DFT results

Crystal  System  Functional  Remark  Quadrupole coupling C_Q of ¹¹⁵In [MHz]
a-InGaZnO4 cooled at a rate of 270 × 10¹² K/s  In atom (bonded to 5 O; to 6 O without the defect; 2.55 Å from the defect) at an O vacancy (charge 0; the missing O was bonded to 2 In and 1 Ga; nearest metals Ga at 1.6 Å, In at 1.7 Å, In at 2.5 Å, In at 3.5 Å and In at 3.5 Å)  LAK on r2SCAN geometries  such values missed their lab check, which had only other elements; a learned potential made the glass  272